At the r2SCAN level, the (Zr(Hf)–Cu(i)) defect complex in m-hafnia (q = +3) (remark: such values missed their lab check, which had only other elements) shows an initial-state Hf 4f core-level binding energy shift relative to the pristine crystal for an atom 2.4 Å from the defect center of 0.74 eV, an initial-state Hf 4f core-level binding energy shift relative to the pristine crystal for an atom 2.7 Å from the defect center of 0.84 eV, an initial-state Hf 4f core-level binding energy shift relative to the pristine crystal for an atom 3.9 Å from the defect center of 0.70 eV and an initial-state Hf 4f core-level binding energy shift relative to the pristine crystal for an atom 4.2 Å from the defect center of 0.80 eV.